Computed values

1. tetragonal YScSb in P4/nmm, tetragonal: PBEsol in-plane ρλ product 14.18 10⁻¹⁶ Ω m², ρλ product along [001] 67.02 10⁻¹⁶ Ω m², νH 0.254, polycrystalline longitudinal sound velocity 4.881 km s⁻¹, isotropic aggregate VS 2.805 km s⁻¹, Debye characteristic temperature from elastic data 318.3 K
2. fcc Ca in Fm-3m, +3% uniaxial strain along [111]: PBEsol in-plane ρλ product 11.56 10⁻¹⁶ Ω m², ρλ product along [001] 13.74 10⁻¹⁶ Ω m², ΔE vs. the undeformed cell 3.870 meV per atom, axial stress under uniaxial loading (tensile positive) 1.067 GPa
3. LaScIn in P4/nmm: PBEsol in-plane ρλ product 17.77 10⁻¹⁶ Ω m², ρλ product along [001] 10.18 10⁻¹⁶ Ω m², νH 0.427
4. tetragonal WIr in P4/mmm, tetragonal: r2SCAN+rVV10 in-plane ρλ product 7.524 10⁻¹⁶ Ω m², ρλ product along [001] 10.11 10⁻¹⁶ Ω m²
5. tetragonal MgSc2Ga in P4/mmm, tetragonal: PBEsol in-plane ρλ product 16.48 10⁻¹⁶ Ω m², ρλ product along [001] 10.88 10⁻¹⁶ Ω m², νH 0.283, polycrystalline longitudinal sound velocity 5.419 km s⁻¹, isotropic aggregate VS 2.981 km s⁻¹, Debye characteristic temperature from elastic data 365.4 K
6. Ni2CuAl2 in P3m1: PBEsol in-plane ρλ product 7.122 10⁻¹⁶ Ω m², ρλ product along [001] 11.51 10⁻¹⁶ Ω m², νH 0.328, polycrystalline longitudinal sound velocity 6.096 km s⁻¹, isotropic aggregate VS 3.087 km s⁻¹, Debye characteristic temperature from elastic data 438.3 K
7. tetragonal ordered ZnZr0.5Ti0.5 in P4mm, tetragonal, with the lattice vectors of Mg2ZrTi: r2SCAN in-plane ρλ product 11.84 10⁻¹⁶ Ω m², ρλ product along [001] 21.26 10⁻¹⁶ Ω m²
8. α-Pt2Si: MS-B86bl in-plane ρλ product 17.84 10⁻¹⁶ Ω m², ρλ product along [001] 6.158 10⁻¹⁶ Ω m²